Simulation summary

With r2SCAN with the gap of HSE06, with independent particles, we obtain for Ba3GaN3HF in P-1 (gap: HSE06) an absorber thickness for OD = 3 at λ = 193 nm of 88 nm, a film refractive index at 193 nm of 2.11 and an extinction coefficient k of the film at 193 nm of 1.19.
With r2SCAN, we obtain for ZrP in Fm-3m (spin-orbit: if heavy) a phonon-limited resistivity at room temperature along the most conductive direction (r2SCAN, with any spin-orbit correction) of 26.81 uOhm cm, a resistivity along the most resistive direction divided by that along the least resistive (r²SCAN, any spin-orbit correction included) of 1.00, a phonon contribution to the resistivity at 77 K from Ziman's formula with the r2SCAN functional and any spin-orbit coupling (SOC) correction of 4.55 uOhm cm, a phonon-limited TCR at room temperature (r2SCAN, including any SOC correction) of 0.361 % per K, a Drude relaxation time at room temperature (r2SCAN, with any spin-orbit correction) of 4.1 fs and an unscreened plasma frequency (r2SCAN, spin-orbit corrected where applicable) of 6.69 eV.
With r2SCAN, we obtain for a (20-21)-oriented Rh3Sn2Bi surface in P6/mmm (remark: perhaps lowered by a distortion) a surface energy σ of 1.10 J m⁻².
With r2SCAN, from the optical spectrum, we obtain for Ca4LaIr in I4/m a plasma frequency of the Drude term of 2.82 eV.
With Boltzmann equation in the hybrid HSE06, we obtain for Mg3NiO4 in Pm-3m (temperature: 300, grain: 20) (remark: without scattering by spins) an average κL at room temperature (HSE06, BTE) of 38.85 W/(m·K), a HSE06 Boltzmann-transport lattice thermal conductivity κl along the poorest-conducting direction at room temperature of 38.85 W/(m·K), a highest-to-lowest directional ratio of lattice thermal conductivity κl at room temperature obtained by solving the BTE with HSE06 of 1.00 and an average lattice thermal conductivity at room temperature for a grain size of 20 nm (HSE06) of 10.0 W/(m·K).
With optB86b-vdW, we obtain for KPt2S3 in R-3m a magnetic moment per atom of 0.00 μB per atom.
Calculations on Cs3MoO4 in Pnma with r2SCAN+U yield a formation enthalpy of -1.96 eV/atom.
With r2SCAN, we obtain for Mg2Cu2Be15 in R-3m a ρ of 2.81 g cm⁻³, a decomposition energy (negative if stable) of 63 meV atom⁻¹, an atomisation energy per atom of 3.58 eV/atom and a DOS(EF) of 0.29 per eV per atom.
Calculations on SrCl2F4 in Fddd with PBE0 (remark: without LO-TO splitting) yield a highest Γ-point phonon frequency of 511 cm⁻¹.
With PBEsol, we obtain for a (101)-oriented Zr2N surface in P42/mnm a surface energy σ of 2.37 J m⁻².
With r2SCAN+U, we obtain for Ag2CoFeO4 in R-3m a formation enthalpy of -1.03 eV/atom.
Calculations on Sc3BiSb2 in Immm with r2SCAN yield a bulk modulus of 68 GPa.
With r2SCAN+U, we obtain for Cs2KNi3O6 in P6/mmm a magnetic moment per atom of 0.00 μB per atom.
Calculations on V13O16 in I-43m with r2SCAN yield a ρ of 5.16 g cm⁻³, an atomisation energy per atom of 6.14 eV/atom and a DOS(EF) of 0.272 per eV per atom.
With r2SCAN, we obtain for Sc9Mo11Ge4Si12 in Pm a formation enthalpy of -0.68 eV/atom.
With r2SCAN, we obtain for a (110)-oriented Ca2LaNdO4 surface in Imma a work function φ of 2.69 eV.
Calculations on Ag2Zn2ThSiO4(AsO4)2 in I41/acd with r2SCAN yield a ρ of 6.47 g cm⁻³, a decomposition energy (negative if stable) of 57 meV atom⁻¹ and an atomisation energy per atom of 4.85 eV/atom.
Calculations on LiCoAs in P4/nmm with r2SCAN yield a formation enthalpy of -0.47 eV/atom.
With r2SCAN, we obtain for Gd2RuN3 in Immm a calculated band gap of 0.00 eV.
Calculations on ordered CsSn0.5Si1.5As3 in C2/c (temperature: 300) with Boltzmann equation in r2SCAN yield a direction-averaged lattice contribution to the thermal conductivity at room temperature from Boltzmann transport theory at the r2SCAN level of 1.37 W/(m·K), a lowest directional κL at room temperature (r2SCAN, phonon BTE) of 0.36 W/(m·K), a lattice thermal conductivity anisotropy ratio κ_max/κ_min at room temperature (BTE, r2SCAN) of 5.18, a r2SCAN average phonon linewidth-to-frequency ratio at room temperature of 1.4 % and a relative coherence contribution to the lattice thermal conductivity at room temperature (r2SCAN) of 14 %.
Calculations on orthorhombic GdMn2O5 with HSE06, on the structure from r2SCAN, of the electrons alone, at long wavelengths yield a birefringence at the HSE06 level of 0.285 and a n (HSE06) of 2.298.
With r2SCAN, we obtain for a (11-1)-oriented Y2Mo3O12 surface in C2/c a surface energy σ of 0.63 J m⁻².
Calculations on ZnSnO2 in C2/m with r2SCAN's bands fitted to HSE06's (with spin-orbit coupling) yield a HSE06+SOC band gap of the bands used of 2.39 eV.
With r2SCAN+U, we obtain for MgVO2 in P4/mmm a calculated minimum direct energy gap of 2.67 eV.